First-principles data

Crystal, Case, Functional, Remark, Result
carbon interstitial near the interface of nitrided SiO2 on polar 4H-SiC surfaces, "2.2 Å into the amorphous SiO2 from interface 2, the C face, (000-1), of 4H-SiC against nitrided SiO2, bonded to 1 O + 1 Si at charge +2, bonded to 1 O + 2 Si at charge -2", HSE06, one site in one model, "net spin moment (charge state 0) 0.00 μB; length of the C atom's shortest bond, to O (charge state 0) 1.211 Å; intrinsic atomic orbital (IAO) charge of the C atom (charge state 0) -0.19 e"
N on O's site with added F near the interface of amorphous SiO2 on amorphous InGaZnO4, 1.3 Å into the amorphous InGaZnO4 from interface 1, HSE06, one site in one model; its depth differs with its charge, "net spin moment (charge state -1) 1 μB; largest Hirshfeld spin of one atom, on N (charge state -1) 0.80 μB"
interstitial hydrogen near the SiO2/Si(111) heterointerface, "site in a-SiO2 at 2.0 Å from interface no. 1, bound to 1 O in the +1 state and to 1 Si in the -1 state", HSE06, one site in one model, "net spin moment (charge state +1) 0.00 μB; length of the H atom's shortest bond, to O (charge state +1) 0.972 Å; intrinsic atomic orbital (IAO) charge of the H atom (charge state +1) 0.43 e"
"O vacancy near the SiO2/strained-Si0.5Ge0.5(001) interface, strain set by Si", "distance to interface 1 = 0.4 Å, in a-SiO2, Si coordination number 2", HSE06, one site in one model, "net spin moment (charge state +2) 0.00 μB; shortest distance across the vacancy, Si-Si (charge state +2) 4.24 Å"
near-interface O_i at the Al0.25Ga0.75N(0001)/Al2O3 interface, "4.8 Å into the Al0.25Ga0.75N from interface 1, the Ga face, (0001), of Al0.25Ga0.75N against Al2O3, bonded to 2 Al + 2 Ga at charge +2, bonded to 3 Al at charge -2", HSE06, one site in one model; the defect moves or rebonds away from this site, "net spin moment (charge state -1) 1 μB; length of the O atom's shortest bond, to Al (charge state -1) 1.731 Å; intrinsic atomic orbital (IAO) charge of the O atom (charge state -1) -0.81 e; largest Hirshfeld spin of one atom, on N (charge state -1) 0.52 μB"
Ga vacancy near the Si3N4 interface on both polar faces of Al0.25Ga0.75N, "distance into Al0.25Ga0.75N from interface 1 of 5.8 Å, interface 1 being the metal-polar (0001) face of Al0.25Ga0.75N against Si3N4, neighbours 4 N", HSE06, one site in one model, "net spin moment (charge state 0) 3 μB; shortest distance across the vacancy, N-N (charge state 0) 3.43 Å; largest Hirshfeld spin of one atom, on N (charge state 0) 0.73 μB"
vacant O site near the junction of SiO2 with the (001) surface of Ge, "distance to interface 2 = 2.8 Å, in a-SiO2, Si coordination number 2", HSE06, one site in one model, "net spin moment (charge state 0) 0.00 μB; shortest distance across the vacancy, Si-Si (charge state 0) 2.36 Å"
"near-interface Ga dangling bond (three N neighbours) with an extra Cl, SiO2 on polar-face GaN", "distance from interface 1 0.6 Å, within GaN, (0001) Ga-face in contact with SiO2", HSE06, one site in one model; the passivant doesn't stay bonded at the defect; the defect moves or rebonds away from this site, "net spin moment (charge state -1) 1 μB; length of the Cl atom's shortest bond, to Ga (charge state -1) 2.258 Å; intrinsic atomic orbital (IAO) charge of the Cl atom (charge state -1) -0.17 e; largest Hirshfeld spin of one atom, on Ga (charge state -1) 0.51 μB"
In dangling bond (backed by two P and one O) with Si in place of the In near the interface of Al2O3 on In-terminated InP(001), "in InP, 0.3 Å from the lower cation-terminated InP(001)/Al2O3 interface (no. 2)", HSE06, one site in one model, "net spin moment (charge state 0) 0.00 μB; length of the Si atom's shortest bond, to P (charge state 0) 2.264 Å; intrinsic atomic orbital (IAO) charge of the Si atom (charge state 0) 0.33 e"
"V_Al near the Al0.5Ga0.5N/GaN(0001) interface, with the Al0.5Ga0.5N pseudomorphic", "3.5 Å into Al0.5Ga0.5N from interface 2, N-face GaN (000-1) / Al0.5Ga0.5N, 4-fold N coordination", HSE06, one site in one model, "net spin moment (charge state 0) 3 μB; shortest distance across the vacancy, N-N (charge state 0) 3.42 Å; largest Hirshfeld spin of one atom, on N (charge state 0) 0.63 μB"
a regular Si-Si bond with added H and F near the interface of SiO2 on Si0.75Ge0.25(001) strained to Si, 1.6 Å into the Si0.75Ge0.25 from interface 1, HSE06, one site in one model; its depth differs with its charge, net spin moment (charge state 0) 0.00 μB
N-decorated V_O near the interface between amorphous HfO2 and monolayer WS2, 1.1 angstroms inside the HfO2 (amorphous) from interface 1, HSE06+D3(BJ), one site in one model, "net spin moment (charge state 0) 1 μB; length of the N atom's shortest bond, to Hf (charge state 0) 2.125 Å; intrinsic atomic orbital (IAO) charge of the N atom (charge state 0) -0.72 e; largest Hirshfeld spin of one atom, on N (charge state 0) 0.72 μB"